Relaxed structures from a DFT study of interstitial H near the interface of SiO2 on the polar faces of Al0.25Ga0.75N

They can include metastable forms and reference structures, such as a clean host or a free molecule. Learned potentials proposed many of the starting structures, and made any amorphous part.

A periodic cell (Al20Ga59H7N75O73Si33, charge -1), relaxed in r2SCAN:
267
Lattice="11.4786 0 0 -0.4415 11.4701 0 0.8757 -0.6175 24.9292" pbc="T T T"
N 8.531 7.19 0.515
N 2.345 8.851 0.461
N 4.68 11.088 0.581
N 9.463 4.169 0.681
N 6.292 4.911 0.744
N 3.351 5.731 0.723
N 0.212 6.453 0.717
N 5.462 7.964 0.692
N 1.938 0.435 0.887
N 10.439 1.144 0.927
N 7.29 1.925 0.859
N 4.197 2.71 0.944
N 1.097 3.408 0.852
N 10.806 9.577 0.855
N 7.843 10.362 0.859
Ga 10.351 7.726 1.247
Ga 4.146 9.33 1.229
Ga 3.808 0.866 1.321
Ga 8.088 5.412 1.264
Ga 1.976 7.045 1.28
Ga 7.27 8.546 1.32
Al 1.107 10.083 1.296
Ga 6.845 0.111 1.357
Ga 9.08 2.405 1.411
Ga 2.853 3.986 1.431
Ga 11.215 4.709 1.353
Al 5.078 6.196 1.379
Al 0.655 1.675 1.472
Ga 5.973 3.186 1.499
Al 9.549 10.873 1.453
N 8.126 5.462 3.242
N 10.366 7.74 3.219
N 4.194 9.252 3.225
N 1.189 10.002 3.204
N 6.861 0.112 3.301
N 3.814 0.874 3.288
N 0.714 1.665 3.328
N 9.066 2.422 3.349
N 11.26 4.706 3.291
N 5.096 6.239 3.276
N 2.061 7.035 3.255
N 7.248 8.505 3.26
N 9.539 10.816 3.318
N 6 3.221 3.406
N 2.898 4.015 3.36
Ga 2.039 0.346 3.89
Ga 10.418 1.144 3.948
Ga 9.486 4.225 3.939
Al 6.413 4.99 3.919
Al 3.351 5.769 3.911
Ga 0.259 6.5 3.886
Ga 8.609 7.237 3.895
Al 5.515 8.01 3.871
Al 2.473 8.782 3.891
Ga 10.876 9.521 3.881
Ga 7.754 10.299 3.919
Ga 4.666 11.045 3.932
Ga 7.304 1.894 3.976
Ga 4.215 2.671 3.954
Ga 1.124 3.454 3.961
N 2.056 0.356 5.827
N 6.447 4.979 5.805
N 3.342 5.782 5.805
N 0.316 6.473 5.849
N 8.65 7.256 5.838
N 5.536 8.046 5.775
N 2.526 8.763 5.807
N 10.9 9.532 5.821
N 10.442 1.135 5.873
N 7.316 1.857 5.905
N 4.235 2.668 5.886
N 1.114 3.465 5.886
N 9.566 4.23 5.879
N 7.748 10.334 5.862
N 4.723 11.031 5.891
Al 2.053 7.018 6.443
Al 6.899 0.105 6.494
Ga 3.815 0.859 6.493
Ga 0.743 1.64 6.494
Ga 9.106 2.413 6.482
Ga 6.023 3.198 6.501
Ga 2.905 3.983 6.461
Al 11.309 4.726 6.467
Ga 8.199 5.475 6.52
Ga 5.131 6.253 6.481
Ga 10.434 7.757 6.467
Ga 7.314 8.531 6.48
Al 4.263 9.276 6.458
Ga 1.187 10.048 6.486
Ga 9.556 10.802 6.464
N 11.331 4.712 8.343
N 2.085 7.016 8.344
N 6.932 0.121 8.383
N 3.813 0.901 8.437
N 0.812 1.601 8.425
N 9.127 2.397 8.396
N 2.965 3.951 8.384
N 5.208 6.233 8.445
N 10.439 7.776 8.399
N 7.318 8.501 8.424
N 4.339 9.25 8.362
N 1.229 10.107 8.441
N 9.591 10.791 8.384
N 6.015 3.225 8.452
N 8.173 5.444 8.465
Al 4.257 2.691 8.947
Ga 10.475 1.114 9.013
Ga 1.183 3.432 9.027
Ga 9.573 4.181 9.032
Ga 3.417 5.724 9.036
Ga 0.289 6.499 8.993
Ga 2.555 8.805 9.003
Ga 7.83 10.296 9.043
Ga 4.729 11.077 9.02
Al 2.105 0.377 9.096
Ga 7.364 1.911 9.06
Al 6.456 4.954 9.134
Ga 8.682 7.241 9.079
Al 5.611 7.985 9.053
Ga 10.923 9.552 9.089
N 4.233 2.732 10.775
N 10.506 1.148 10.893
N 1.173 3.401 10.946
N 9.603 4.122 10.934
N 0.363 6.54 10.922
N 2.141 0.394 11.041
N 7.419 1.913 11.026
N 3.37 5.773 11.001
N 8.727 7.211 11.006
N 5.609 7.989 10.952
N 2.636 8.77 10.983
N 10.976 9.561 11.011
N 7.886 10.284 10.965
N 4.744 11.059 10.981
N 6.445 4.921 11.102
Al 2.08 7.036 11.284
Ga 3.951 0.994 11.541
Al 4.381 9.289 11.488
Ga 7.009 0.107 11.592
Al 0.751 1.647 11.56
Al 9.213 2.377 11.587
Ga 5.956 3.067 11.579
Ga 2.919 3.94 11.631
Ga 11.362 4.714 11.557
Ga 8.302 5.399 11.639
Ga 7.424 8.487 11.596
Ga 10.497 7.78 11.748
Ga 1.252 10.046 11.697
Ga 9.647 10.846 11.664
Ga 5.127 6.232 11.795
O 5.067 1.883 13.029
H 2.992 3.907 13.148
H 4.887 9.355 13.153
O 0.558 1.549 13.256
O 9.43 2.125 13.268
O 11.386 5.15 13.312
H 10.472 7.861 13.268
O 6.987 -0.241 13.372
O 8.677 5.186 13.381
O 7.234 8.579 13.436
O 1.478 9.445 13.411
O 9.788 11.082 13.473
O 4.919 6.196 13.634
Si 10.583 1.146 13.881
Si 6.289 9.76 13.908
Si 10.058 5.207 14.209
Si 5.089 2.241 14.632
O 6.266 3.377 14.736
O 3.239 7.873 14.656
Si 2.384 9.262 14.709
O 3.386 10.557 14.781
Si 4.045 6.484 14.966
O 3.631 2.762 15.101
O 2.927 5.31 15.226
O 9.995 6.539 15.179
O 10.101 4.005 15.281
O 5.798 9.849 15.437
O 10.721 1.44 15.487
O 5.454 0.97 15.572
O 1.089 3.352 15.784
Si 2.63 3.82 15.816
O 7.618 5.562 15.84
Si 4.593 10.899 15.806
Si 11.019 2.935 16.039
Si 6.993 4.057 16.026
O 1.61 9.258 16.105
Si 8.807 6.627 16.25
O 4.912 6.617 16.382
O 8.397 8.199 16.459
O 8.01 2.991 16.679
O 10.643 9.66 16.714
O 5.795 4.265 17.106
Si 0.629 9.344 17.346
Si 9.163 9.36 17.294
O 4.167 10.603 17.321
O 2.982 3.811 17.38
O 8.229 10.675 17.48
O 10.488 2.971 17.596
Si 5.448 5.744 17.675
O 9.316 6.154 17.722
Si 8.915 2.903 18.025
O 0.695 7.916 18.13
O 1.11 10.528 18.374
O 6.787 6.238 18.5
Si 4.971 -0.42 18.829
Si 8.126 -0.016 18.814
O 8.612 1.515 18.785
Si 2.992 4.592 18.769
O 4.283 5.582 18.79
O 9.524 8.902 18.819
O 6.537 -0.11 18.897
O 1.674 5.518 18.949
Si 8.296 5.72 18.904
O 8.437 4.104 19.026
O 4.195 0.972 19.115
Si 1.202 7.006 19.366
O 4.123 9.821 19.811
Si 1.368 -0.429 19.911
O 3.082 3.411 19.866
O 2.48 7.725 20.052
O 1.885 1.085 20.2
Si 3.337 1.85 20.174
Si 9.605 9.822 20.155
O 8.274 10.731 20.153
O 8.782 6.389 20.292
O 10.837 10.871 20.259
O 11.453 6.814 20.412
Si 3.032 9.075 20.745
O 1.777 10.091 20.912
Si 10.016 7.087 21.071
O 9.756 8.679 21.276
O 4.239 1.896 21.522
O 5.821 -0.216 22.044
O 3.583 8.674 22.227
Si 5.237 1.181 22.562
O 10.03 6.459 22.587
O 6.135 8.669 23.15
O 5.388 4.233 23.215
O 6.437 1.969 23.328
O 11.502 4.309 23.264
O 1.551 7.332 23.287
O 10.265 1.923 23.378
O 8.808 4.084 23.385
O 2.789 4.719 23.352
O 7.396 6.268 23.423
O 1.604 0.887 23.503
Ga 6.052 10.418 23.496
O 8.246 -0.545 23.555
O 4.686 6.646 23.552
O 8.715 8.346 23.635
Si 2.712 8.385 23.583
O 10.377 10.349 23.602
O 4.181 0.631 23.741
Ga 7.044 3.733 23.723
Ga 1.221 5.582 23.692
Si 8.944 6.762 23.73
O 2.023 9.87 23.73
Si 10.25 3.469 23.794
Si 6.159 7.275 23.847
Ga 11.337 0.591 23.879
Si 4.239 5.101 23.853
Si 8.905 9.881 24.017
Si 2.762 -0.048 24.062
H 8.14 1.276 24.763
H 2 2.778 24.756
H 11.63 9.049 24.763
H 5.171 2.126 24.859

A periodic cell (Al20Ga59H7N75O73Si33, charge -1), relaxed in r2SCAN:
267
Lattice="11.4786 0 0 -0.4415 11.4701 0 0.8757 -0.6175 24.9292" pbc="T T T"
N 8.541 7.183 0.504
N 2.346 8.845 0.461
N 4.684 11.083 0.571
N 9.468 4.164 0.675
N 6.298 4.909 0.74
N 3.356 5.728 0.718
N 0.217 6.447 0.716
N 5.47 7.961 0.682
N 1.101 3.404 0.848
N 7.848 10.359 0.849
N 1.941 0.43 0.887
N 10.443 1.14 0.92
N 7.294 1.921 0.852
N 4.201 2.707 0.942
N 10.809 9.573 0.851
Ga 10.356 7.721 1.245
Ga 4.153 9.325 1.224
Ga 3.813 0.863 1.316
Ga 8.095 5.409 1.261
Ga 1.981 7.038 1.281
Ga 7.278 8.541 1.311
Al 1.108 10.079 1.299
Ga 6.849 0.107 1.352
Ga 9.083 2.401 1.408
Ga 2.857 3.983 1.429
Ga 11.218 4.703 1.353
Al 5.084 6.193 1.374
Al 9.553 10.869 1.449
Al 0.658 1.671 1.47
Ga 5.979 3.183 1.495
N 8.129 5.459 3.236
N 10.368 7.737 3.214
N 4.196 9.247 3.216
N 1.19 9.998 3.202
N 6.864 0.109 3.293
N 3.817 0.871 3.281
N 0.714 1.662 3.324
N 9.068 2.419 3.343
N 11.26 4.703 3.289
N 5.098 6.235 3.27
N 2.063 7.03 3.251
N 7.252 8.502 3.251
N 9.54 10.813 3.312
N 6.003 3.219 3.399
N 2.9 4.013 3.356
Ga 2.041 0.344 3.886
Ga 10.418 1.14 3.947
Ga 4.219 2.669 3.949
Ga 9.486 4.221 3.938
Al 6.416 4.987 3.916
Al 3.353 5.766 3.908
Ga 0.259 6.497 3.886
Ga 8.61 7.234 3.893
Al 5.519 8.007 3.865
Al 2.475 8.779 3.887
Ga 10.876 9.518 3.88
Ga 7.757 10.295 3.915
Ga 4.668 11.041 3.926
Ga 7.306 1.891 3.972
Ga 1.125 3.45 3.958
N 2.054 0.355 5.819
N 6.449 4.977 5.8
N 3.342 5.78 5.799
N 0.313 6.471 5.848
N 8.649 7.254 5.835
N 5.538 8.044 5.765
N 2.524 8.759 5.799
N 10.897 9.53 5.817
N 10.439 1.131 5.87
N 7.316 1.854 5.898
N 4.237 2.667 5.878
N 1.112 3.463 5.879
N 9.562 4.227 5.876
N 7.749 10.33 5.855
N 4.723 11.029 5.88
Al 2.052 7.015 6.44
Al 4.262 9.273 6.448
Al 6.901 0.102 6.487
Ga 3.816 0.857 6.483
Ga 0.74 1.638 6.488
Ga 9.103 2.41 6.483
Ga 6.025 3.196 6.499
Ga 2.905 3.98 6.452
Al 11.305 4.721 6.462
Ga 8.198 5.475 6.523
Ga 5.133 6.252 6.474
Ga 10.43 7.757 6.469
Ga 7.314 8.529 6.481
Ga 1.185 10.046 6.478
Ga 9.554 10.799 6.467
N 11.324 4.705 8.337
N 2.079 7.012 8.342
N 4.332 9.247 8.344
N 6.936 0.118 8.369
N 3.811 0.903 8.421
N 0.805 1.602 8.416
N 9.121 2.394 8.396
N 6.017 3.224 8.45
N 2.962 3.947 8.373
N 5.207 6.232 8.433
N 10.432 7.777 8.401
N 7.315 8.501 8.422
N 1.224 10.109 8.43
N 9.588 10.787 8.387
N 8.172 5.448 8.469
Al 4.256 2.689 8.935
Ga 10.471 1.112 9.014
Ga 1.18 3.43 9.02
Ga 9.566 4.177 9.034
Ga 3.423 5.717 9.019
Ga 0.277 6.491 8.979
Ga 2.552 8.809 8.994
Ga 4.732 11.072 9.007
Al 2.102 0.381 9.077
Ga 7.36 1.9 9.065
Al 6.453 4.957 9.133
Ga 8.674 7.246 9.093
Al 5.604 7.989 9.052
Ga 10.924 9.553 9.092
Ga 7.824 10.295 9.052
N 4.231 2.733 10.765
N 10.504 1.146 10.893
N 1.172 3.399 10.939
N 9.593 4.116 10.936
N 0.349 6.523 10.908
N 5.592 7.991 10.932
N 4.742 11.061 10.939
N 2.135 0.402 11.016
N 7.412 1.902 11.033
N 3.37 5.763 10.982
N 8.724 7.218 11.026
N 2.603 8.762 10.968
N 10.985 9.562 11.022
N 7.882 10.282 10.971
N 6.436 4.929 11.105
Al 2.073 7.019 11.214
Ga 3.956 0.98 11.492
Al 4.349 9.293 11.54
Ga 6.99 0.092 11.631
Al 0.749 1.648 11.553
Al 9.205 2.369 11.589
Ga 5.956 3.068 11.557
Ga 2.919 3.938 11.622
Ga 11.354 4.704 11.55
Ga 8.294 5.4 11.641
Ga 7.396 8.49 11.624
Ga 10.5 7.775 11.742
Ga 1.272 10.06 11.668
Ga 9.636 10.841 11.664
Ga 5.115 6.262 11.788
O 5.048 1.871 13.022
H 2.995 3.909 13.141
O 4.635 9.402 13.242
O 0.568 1.569 13.255
O 9.434 2.111 13.271
O 11.371 5.13 13.311
H 10.574 7.859 13.267
O 6.997 -0.268 13.403
O 8.659 5.157 13.386
O 7.171 8.577 13.444
O 1.697 9.73 13.453
O 9.834 11.07 13.468
O 4.846 6.214 13.635
Si 10.596 1.138 13.875
Si 6.126 9.72 13.865
Si 10.043 5.183 14.207
Si 5.058 2.227 14.611
Si 2.432 9.231 14.745
O 6.247 3.338 14.768
O 3.119 7.801 14.853
Si 4.032 6.44 15.001
H 3.477 10.459 15.023
O 3.604 2.721 15.107
O 9.982 6.521 15.172
O 10.092 3.99 15.292
O 2.929 5.262 15.264
O 5.36 0.92 15.549
O 10.723 1.422 15.487
O 5.828 9.832 15.491
O 1.078 3.331 15.812
Si 2.619 3.779 15.844
O 7.613 5.533 15.858
Si 4.696 10.862 15.93
Si 11.007 2.916 16.045
Si 6.989 4.028 16.045
O 1.664 9.513 16.11
Si 8.806 6.606 16.254
O 4.926 6.583 16.395
O 8.413 8.18 16.488
O 8.005 2.957 16.693
O 10.664 9.649 16.678
O 5.799 4.234 17.134
Si 0.648 9.405 17.342
Si 9.191 9.354 17.289
O 2.986 3.76 17.407
O 4.144 10.596 17.391
O 8.247 10.663 17.486
O 10.484 2.95 17.605
Si 5.456 5.717 17.693
O 9.323 6.127 17.724
Si 8.915 2.884 18.038
O 0.79 7.943 18.052
O 1.069 10.567 18.412
O 6.792 6.22 18.513
Si 8.139 -0.032 18.819
O 8.62 1.498 18.805
Si 2.988 4.581 18.776
O 4.284 5.562 18.8
O 9.603 8.931 18.815
Si 4.978 -0.412 18.902
O 6.545 -0.114 18.882
O 1.678 5.529 18.917
Si 8.304 5.702 18.908
O 8.436 4.086 19.036
O 4.202 0.978 19.167
Si 1.222 7.026 19.321
O 3.062 3.421 19.897
O 4.141 9.82 19.862
Si 1.357 -0.413 19.959
O 2.49 7.729 20.041
Si 3.334 1.866 20.219
Si 9.62 9.828 20.171
O 8.268 10.704 20.155
O 1.889 1.093 20.251
O 8.793 6.383 20.288
O 11.451 6.858 20.345
O 10.831 10.896 20.325
Si 3.031 9.065 20.768
O 1.777 10.083 20.924
Si 10.028 7.088 21.056
O 9.752 8.674 21.277
O 4.247 1.923 21.555
O 5.827 -0.206 22.04
O 3.583 8.655 22.24
Si 5.248 1.186 22.579
O 10.051 6.457 22.569
O 6.146 8.664 23.134
O 5.397 4.228 23.21
O 6.451 1.968 23.34
O 11.511 4.304 23.258
O 2.798 4.72 23.343
O 1.546 7.328 23.288
O 10.272 1.92 23.369
O 8.819 4.086 23.378
O 7.41 6.265 23.411
O 8.254 -0.555 23.54
O 1.612 0.881 23.496
O 4.7 6.64 23.547
Ga 6.059 10.412 23.489
O 8.729 8.339 23.629
Si 2.708 8.377 23.596
O 10.384 10.346 23.592
O 4.189 0.622 23.746
Ga 7.055 3.738 23.724
Ga 1.228 5.574 23.696
Si 8.96 6.754 23.718
O 2.026 9.866 23.727
Si 10.259 3.465 23.789
Si 4.248 5.098 23.849
Si 6.172 7.272 23.838
Ga 11.342 0.588 23.875
Si 8.913 9.875 24.009
Si 2.766 -0.054 24.064
H 8.142 1.273 24.756
H 2.003 2.774 24.753
H 11.634 9.045 24.759
H 5.177 2.128 24.858

A periodic cell (Al20Ga59H7N75O73Si33, charge -1), relaxed in r2SCAN:
267
Lattice="11.4786 0 0 -0.4415 11.4701 0 0.8757 -0.6175 24.9292" pbc="T T T"
N 8.525 7.191 0.523
N 2.34 8.852 0.459
N 4.676 11.089 0.579
N 9.459 4.169 0.681
N 6.288 4.911 0.743
N 3.347 5.731 0.721
N 0.207 6.453 0.716
N 5.458 7.965 0.692
N 1.935 0.435 0.885
N 10.436 1.144 0.927
N 7.287 1.926 0.857
N 4.195 2.71 0.941
N 1.094 3.408 0.851
N 10.802 9.577 0.854
N 7.84 10.364 0.859
Ga 10.348 7.726 1.249
Ga 4.142 9.332 1.228
Ga 3.804 0.867 1.32
Ga 8.084 5.411 1.266
Ga 1.972 7.045 1.278
Ga 7.265 8.549 1.323
Al 1.103 10.083 1.295
Ga 6.841 0.113 1.356
Ga 9.077 2.406 1.411
Ga 2.851 3.986 1.43
Ga 11.212 4.708 1.353
Al 5.075 6.196 1.377
Al 0.653 1.675 1.472
Ga 5.97 3.186 1.498
Al 9.547 10.873 1.454
N 8.125 5.461 3.243
N 10.366 7.739 3.22
N 4.193 9.251 3.222
N 1.188 10.002 3.202
N 6.861 0.112 3.299
N 3.812 0.874 3.286
N 0.714 1.665 3.328
N 9.066 2.422 3.349
N 11.26 4.706 3.292
N 5.094 6.238 3.275
N 2.06 7.034 3.252
N 7.248 8.505 3.261
N 9.539 10.815 3.318
N 5.999 3.22 3.404
N 2.897 4.015 3.359
Ga 2.038 0.345 3.89
Ga 10.418 1.143 3.948
Ga 9.486 4.224 3.94
Al 6.412 4.989 3.918
Al 3.35 5.769 3.91
Ga 0.26 6.5 3.887
Ga 8.609 7.237 3.895
Al 5.514 8.009 3.869
Al 2.472 8.782 3.889
Ga 10.877 9.521 3.882
Ga 7.754 10.299 3.918
Ga 4.665 11.045 3.929
Ga 7.304 1.894 3.975
Ga 4.214 2.671 3.953
Ga 1.124 3.453 3.962
N 2.057 0.353 5.826
N 6.448 4.978 5.803
N 3.342 5.782 5.804
N 8.653 7.254 5.839
N 5.538 8.044 5.771
N 2.527 8.761 5.802
N 10.904 9.531 5.822
N 10.444 1.134 5.872
N 7.319 1.856 5.903
N 4.236 2.668 5.885
N 1.116 3.464 5.887
N 9.569 4.229 5.879
N 0.321 6.472 5.851
N 7.751 10.332 5.86
N 4.725 11.032 5.885
Al 2.058 7.021 6.448
Al 6.901 0.103 6.491
Ga 3.816 0.858 6.491
Ga 0.746 1.638 6.494
Ga 9.108 2.411 6.482
Ga 6.025 3.195 6.499
Ga 2.907 3.984 6.461
Al 11.312 4.726 6.469
Ga 8.201 5.472 6.518
Ga 5.131 6.251 6.479
Ga 10.439 7.756 6.466
Ga 7.315 8.53 6.477
Al 4.263 9.275 6.451
Ga 1.193 10.044 6.49
Ga 9.559 10.8 6.462
N 11.336 4.713 8.347
N 4.343 9.25 8.345
N 6.941 0.117 8.377
N 3.815 0.901 8.43
N 0.817 1.6 8.425
N 9.132 2.395 8.397
N 6.02 3.221 8.45
N 2.97 3.952 8.385
N 5.209 6.23 8.442
N 2.093 7.022 8.352
N 10.445 7.773 8.397
N 7.32 8.499 8.422
N 1.239 10.102 8.445
N 9.598 10.788 8.382
N 8.177 5.438 8.464
Al 4.261 2.687 8.942
Ga 10.481 1.112 9.011
Ga 1.189 3.431 9.025
Ga 9.579 4.177 9.033
Ga 3.42 5.726 9.038
Ga 0.3 6.502 8.996
Al 5.602 7.989 9.045
Ga 2.579 8.812 9.031
Ga 7.836 10.296 9.034
Ga 4.732 11.068 9.019
Al 2.11 0.374 9.095
Ga 7.367 1.904 9.057
Al 6.457 4.951 9.129
Ga 8.688 7.236 9.062
Ga 10.932 9.549 9.088
N 4.237 2.73 10.771
N 10.514 1.142 10.891
N 1.181 3.402 10.946
N 9.612 4.116 10.94
N 0.375 6.544 10.929
N 5.617 7.976 10.935
N 2.143 0.391 11.041
N 7.429 1.906 11.024
N 3.374 5.774 11.012
N 8.734 7.203 10.995
N 2.673 8.779 11.006
N 10.986 9.555 11.008
N 7.898 10.271 10.966
N 4.752 11.068 10.953
N 6.449 4.913 11.103
Al 2.093 7.053 11.294
Ga 3.96 0.983 11.519
Ga 7.415 8.48 11.505
Ga 7.003 0.102 11.598
Al 0.759 1.646 11.557
Al 9.219 2.365 11.584
Ga 5.962 3.053 11.574
Ga 2.927 3.934 11.628
Ga 11.373 4.716 11.557
Ga 8.308 5.388 11.621
Ga 10.506 7.781 11.745
Al 4.433 9.308 11.656
Ga 1.271 10.033 11.694
Ga 9.662 10.84 11.666
Ga 5.13 6.234 11.776
O 5.085 1.877 13.024
H 3.02 3.908 13.143
O 0.563 1.583 13.254
O 9.427 2.117 13.267
O 11.378 5.162 13.311
H 10.425 7.859 13.265
O 6.589 11.122 13.349
O 8.665 5.279 13.382
O 1.432 9.389 13.405
O 7.141 8.524 13.469
O 9.83 11.083 13.469
O 5.026 6.301 13.656
Si 5.872 9.724 13.697
H 6.925 7.651 13.844
Si 10.595 1.152 13.878
Si 10.053 5.227 14.208
Si 5.086 2.221 14.629
O 3.239 7.88 14.666
Si 2.33 9.242 14.713
O 6.263 3.36 14.756
O 3.238 10.6 14.836
Si 4.076 6.512 14.97
O 3.628 2.751 15.092
O 2.982 5.309 15.175
O 10.01 6.534 15.214
O 10.078 4 15.255
O 5.618 9.77 15.31
O 10.739 1.453 15.483
O 5.428 0.935 15.555
O 1.086 3.402 15.759
Si 2.64 3.834 15.789
Si 4.521 10.873 15.794
O 7.628 5.545 15.852
Si 11.022 2.956 16.022
Si 6.993 4.038 16.043
O 1.544 9.161 16.101
Si 8.824 6.595 16.289
O 4.931 6.621 16.395
O 8.375 8.159 16.473
O 8.011 2.975 16.694
O 10.602 9.654 16.737
O 5.797 4.26 17.121
Si 9.122 9.339 17.305
O 4.184 10.578 17.332
O 2.986 3.842 17.354
Si 0.591 9.321 17.355
O 8.176 10.643 17.489
O 10.496 2.993 17.583
Si 5.453 5.738 17.691
O 9.328 6.121 17.756
Si 8.93 2.888 18.031
O 0.644 7.912 18.172
O 1.105 10.518 18.354
O 6.796 6.218 18.521
Si 4.969 -0.423 18.835
Si 8.116 -0.024 18.826
O 8.653 1.49 18.78
Si 2.987 4.593 18.759
O 4.282 5.578 18.799
O 9.474 8.871 18.828
O 6.526 -0.072 18.927
O 1.669 5.517 18.943
Si 8.3 5.692 18.934
O 8.439 4.075 19.045
O 4.167 0.958 19.101
Si 1.193 6.996 19.383
O 3.064 3.397 19.84
O 4.128 9.815 19.818
Si 1.358 -0.442 19.893
O 2.479 7.718 20.049
O 1.864 1.075 20.191
Si 3.317 1.838 20.163
Si 9.589 9.8 20.156
O 8.262 10.717 20.164
O 10.827 10.844 20.233
O 8.787 6.36 20.321
O 11.461 6.784 20.445
Si 3.03 9.07 20.743
O 1.771 10.083 20.896
Si 10.021 7.069 21.092
O 9.76 8.662 21.279
O 4.226 1.889 21.508
O 5.81 -0.217 22.043
O 3.576 8.671 22.225
Si 5.226 1.182 22.554
O 10.035 6.455 22.611
O 6.131 8.67 23.148
O 5.385 4.236 23.21
O 6.427 1.972 23.317
O 11.501 4.301 23.264
O 2.784 4.723 23.349
O 1.544 7.332 23.288
O 10.257 1.92 23.38
O 8.804 4.081 23.384
O 7.393 6.269 23.426
O 1.598 0.888 23.5
Ga 6.046 10.42 23.495
O 8.241 -0.545 23.555
O 4.683 6.648 23.552
O 8.709 8.347 23.637
Si 2.706 8.386 23.582
O 10.372 10.349 23.599
O 4.172 0.638 23.737
Ga 7.039 3.733 23.72
Ga 1.214 5.581 23.691
Si 8.939 6.763 23.742
O 2.02 9.872 23.725
Si 10.246 3.467 23.793
Si 6.156 7.277 23.847
Ga 11.332 0.59 23.879
Si 4.235 5.103 23.851
Si 8.9 9.882 24.018
Si 2.756 -0.047 24.06
H 8.139 1.276 24.761
H 1.997 2.778 24.755
H 11.626 9.047 24.762
H 5.168 2.125 24.856
